Calculated properties

one Ru atom on free-standing graphene with a divacancy whose 4 rim atoms are replaced by O; RPBE on r2SCAN+rVV10 geometries (remark: the same calculation in r2SCAN+rVV10 missed its lab check); binding energy (at its deepest site, against the free atom, positive if bound) 1.41 eV; energy relative to an adatom on the pristine sheet (at its deepest site) -0.49 eV
Zr single atom + V_S(top) + V_S(bottom), nearest pair, in free-standing 1T-HfS2 monolayer; rev-vdW-DF2 on r2SCAN+rVV10 geometries (remark: the same calculation in r2SCAN+rVV10 missed its lab check; includes a lasting relaxation of the sheet; a site away from the opening is lower); binding energy (at its deepest site, against the free atom, positive if bound) 5.82 eV; energy relative to an adatom on the pristine sheet (at its deepest site) -0.43 eV
one Pd atom on free-standing pristine monolayer 1H-WSe2, at 4% biaxial tension; r2SCAN+rVV10 (remark: this method missed its lab check); binding energy (at its deepest site, against the free atom, positive if bound) 2.54 eV; energy relative to the free atom (at the transition state for passing through) -0.33 eV; energy relative to bulk Pd (at its deepest site) 1.90 eV; energy relative to bulk Pd (at the transition state for passing through) 4.11 eV
one Zn atom on free-standing monolayer 1H-MoS2 with O in place of one S of the upper face; r2SCAN+rVV10 (remark: this method missed its lab check); binding energy (at its deepest site, against the free atom, positive if bound) 0.40 eV; energy relative to the free atom (at the transition state for passing through) 4.80 eV; energy relative to bulk Zn (at its deepest site) 1.29 eV; energy relative to bulk Zn (at the transition state for passing through) 6.49 eV; energy relative to an adatom on the pristine sheet (at its deepest site) -0.20 eV; energy relative to an adatom on the pristine sheet (at the transition state for passing through) 4.99 eV